According to PET-OMAD-S+D3(BJ) (machine-learned potential), 6H-SiC (+4.5% biaxial strain in (0001), no Poisson relaxation) has a strain energy E_s of 69.74 meV per atom and an average in-plane stress (tensile positive) of 22.12 GPa.